Formula; Space group; Functional; Remark; Result
Tl2Cu2SnS4; Ibam; hybrid DFT (HSE06); -; "ω of the strongest Raman line (ω > 50 cm⁻¹, HSE06) 332 cm⁻¹; absolute Raman efficiency of the dominant line above 50 cm⁻¹ at the HSE06 level 5574.8 10⁻⁹ per cm and steradian; HSE06-calculated total Raman efficiency S_tot for shifts above 50 cm⁻¹ without LO lines 10732.3 10⁻⁹ per cm and steradian; area of the most intense Raman band as a percentage of the total spectral area (HSE06) 52 %; frequency of the highest optical mode at Γ calculated with the HSE06 hybrid functional, neglecting LO–TO splitting 354 cm⁻¹"
InO; I4/mmm; hybrid DFT (HSE06); -; "ω of the strongest Raman line (ω > 50 cm⁻¹, HSE06) 243 cm⁻¹; absolute Raman efficiency of the dominant line above 50 cm⁻¹ at the HSE06 level 520.3 10⁻⁹ per cm and steradian; HSE06-calculated total Raman efficiency S_tot for shifts above 50 cm⁻¹ without LO lines 659.2 10⁻⁹ per cm and steradian; area of the most intense Raman band as a percentage of the total spectral area (HSE06) 79 %; frequency of the highest optical mode at Γ calculated with the HSE06 hybrid functional, neglecting LO–TO splitting 530 cm⁻¹"
NaCd2InS4; Pmn2_1; hybrid DFT (HSE06); -; "ω of the strongest Raman line (ω > 50 cm⁻¹, HSE06) 324 cm⁻¹; absolute Raman efficiency of the dominant line above 50 cm⁻¹ at the HSE06 level 86.5 10⁻⁹ per cm and steradian; HSE06-calculated total Raman efficiency S_tot for shifts above 50 cm⁻¹ without LO lines 359.7 10⁻⁹ per cm and steradian; area of the most intense Raman band as a percentage of the total spectral area (HSE06) 24 %; frequency of the highest optical mode at Γ calculated with the HSE06 hybrid functional, neglecting LO–TO splitting 329 cm⁻¹"
Zn2SiS4; I-42m; hybrid DFT (HSE06); -; "ω of the strongest Raman line (ω > 50 cm⁻¹, HSE06) 221 cm⁻¹; absolute Raman efficiency of the dominant line above 50 cm⁻¹ at the HSE06 level 332.4 10⁻⁹ per cm and steradian; HSE06-calculated total Raman efficiency S_tot for shifts above 50 cm⁻¹ without LO lines 593.9 10⁻⁹ per cm and steradian; area of the most intense Raman band as a percentage of the total spectral area (HSE06) 56 %; frequency of the highest optical mode at Γ calculated with the HSE06 hybrid functional, neglecting LO–TO splitting 538 cm⁻¹"
Zn4Ga2O7; P6_3/mmc; hybrid DFT (HSE06); with a line 95% as strong at 74 cm⁻¹; ω of the strongest Raman line (ω > 50 cm⁻¹, HSE06) 654 cm⁻¹